Simulation summary

formula, symmetry, case, method, result
orthorhombic PdNiSi₂, Pmn2₁, -, DFT-PBE, a-axis lattice constant 3.409 Å; cell length b 5.436 Å; c 5.921 Å; ρ_calc 6.698 g/cm^3; mean nearest-neighbour (NN) spacing 2.357 Å; minimum interatomic distance 2.356 Å
Zr3Ag, P4/mmm, "Sc substituting for Zr (site 1 of 2), under -1% of biaxial strain in the (001) plane, 16.7% Sc", DFT-PBEsol, a-axis lattice constant 4.301 Å; c 4.430 Å; average distance from the dopant site to its 12 nearest neighbors 3.072 Å; ΔV/V (per-atom volumes) 0.611 %